Simulation summary

formula & case & functional & remark & result \\
\hline
TiSi2(001) (Strukturbericht C54, clean surface) & surface Ti atom (bonded to H and 8 Si; level with the adsorbate-free surface's top heavy atom) beside intact adsorbed AlEt3, surface coverage 0.64 nm⁻² & r²SCAN ΔSCF on r²SCAN+rVV10 geometries & its lab check passed, but had no case like this; the thin slab distorts; the surface is metastable, as it has a lower form; its calibration, in a metal, may not carry over & Ti 2p3/2 binding energy (referenced to the Fermi level, calibrated to one measured line) 453.84 eV \\
bare, unpassivated (101) surface of the anatase polymorph of TiO2 & surface Ti atom (bonded to 5 O, and to O of the adsorbate; 0.8 Å below the adsorbate-free surface's top heavy atom) beside reacted MoOCl4 (split into Cl3MoO (on O and Ti) and Cl (on Ti)), surface coverage 0.86 nm⁻² & HSE06 ΔSCF on r²SCAN+rVV10 geometries & its lab check passed, but had no case like this; its calibration, in a metal, may not carry over; other products may be lower; less sure for a transition metal in a compound & Ti 2p3/2 binding energy (referenced to the vacuum level of the adsorbate-free surface, calibrated to one measured line) 463.53 eV \\
TiN(111), with a full layer of F in the places of the next N & - & r²SCAN ΔSCF on r²SCAN+rVV10 geometries & its lab check passed, but had no case like this; an idealized termination; its calibration, in a metal, may not carry over & Fermi-referenced Ti 2p3/2 binding energy of the interior line in the bulk, calibrated using one measured line 454.73 eV \\
monoclinic HfO2(010) between TiN(001) electrodes with 3.7 more O per nm² & Ti atom (bonded to 6 N at 2.10 to 2.15 Å; 4.2 Å into the electrode from the electrode's outer plane) in a stack & LAK ΔSCF on r²SCAN geometries & atoms' shifts narrowly missed their lab check; one small model of the interface & Ti 2p3/2 binding energy relative to the Fermi level, calibrated to one measured line 454.84 eV; Ti 2p binding energy shift relative to the average peak position in the electrode interior 0.00 eV \\
Mo(110), with half a layer of O in threefold hollows (2×1) & Ti atom (in Cl2Ti; bonded to 2 Cl, and to 2 O and Mo of the surface) of reacted TiCl4 (split into Cl2Ti (on Mo and O) and 2 × Cl (on Mo)), coverage 0.89 per nm² & PBEsol ΔSCF on r²SCAN+rVV10 geometries & its lab check passed, but had no case like this; its calibration, in a metal, may not carry over; other products may be lower; less sure for a transition metal in a compound & Ti 2p3/2 binding energy (referenced to the Fermi level, calibrated to one measured line) 455.44 eV \\
monoclinic ZrO2(010) slab contacted on both sides by TiN(001) & mean line of the regular Ti atoms inside the electrode in a stack & PBEsol ΔSCF on r²SCAN geometries & one small model of the interface; the stack has a lower, rebuilt form & Ti 2p3/2 binding energy relative to the Fermi level, calibrated to one measured line 455.56 eV \\
orthorhombic Hf0.5Zr0.5O2 thin film between (111)-oriented TiN electrodes, with 5.6 additional oxygen atoms per square nanometer & Ti atom (bonded to 3 N at 2.08 to 2.23 Å, 1 C at 2.09 Å and 2 O at 2.18 to 2.19 Å; bonded to the added C; in the electrode's outer plane that the polarization points away from) at C on O's site (1.4 Å outside the electrode's outer plane that the polarization points away from) in a stack & r²SCAN ΔSCF & atoms' shifts narrowly missed their lab check; one small model of the interface; the oxide has a head-to-head domain wall & Ti 2p3/2 binding energy relative to the Fermi level, calibrated to one measured line 455.05 eV; Ti 2p core-level shift relative to the mean binding energy inside the defect-free electrode -0.10 eV \\